Calculated properties

α-CaF₂, vacancy-assisted diffusion of substitutional Sc on Ca sites, path: the lowest for long-range travel, charge -1; r2SCAN (remark: a rival form or path lies close; not checked against measurements); migration barrier at a hydrostatic volumetric strain of -1.5% 2.431 eV; migration barrier at a hydrostatic volumetric strain of +1.5% 2.092 eV; migration energy at -2% biaxial strain in the (001) plane for the most favorable orientation 2.469 eV; migration energy at +2% biaxial strain in the (001) plane for the most favorable orientation 1.904 eV; Em under [110] uniaxial stress at -1% strain (most favourable orientation) 2.241 eV; Em under [110] uniaxial stress at +1% strain (most favourable orientation) 2.190 eV